compound & symmetry & case & functional & remark & result \\
\hline
3C-CSi & - & V$_{Si}$-Sb$_{Si}$ pair, in the lowest form on its migration path & DFT-HSE06 & not checked against measurements & minimum principal component of the elastic dipole tensor for q = 0 (positive = expansive) -24.5 eV; P$_{2}$ (q = 0), elastic dipole tensor eigenvalue with P$_{1}$ ≤ P$_{2}$ ≤ P$_{3}$ (positive for expansion) 4.7 eV; largest eigenvalue of the defect force-dipole tensor at charge 0 (positive when the defect expands the lattice) 13.4 eV \\
alpha-Al$_{2}$O$_{3}$ & R-3c & Zn$_{Al}$-C$_{O}$ pair, in its lowest form at each charge & DFT-r2SCAN & not checked against measurements & P$_{min}$ (q = +1, E$_{F}$ at VBM), lowest principal value of the elastic dipole tensor P$_{ij}$ (P > 0 for expansion) 5.4 eV; middle eigenvalue of the elastic dipole tensor, charge state +1, E$_{F}$ at the valence band maximum (positive for lattice expansion) 14.0 eV; maximum principal elastic dipole, charge +1, E$_{F}$ − E$_{VBM}$ = 0 (positive for expansion) 23.6 eV \\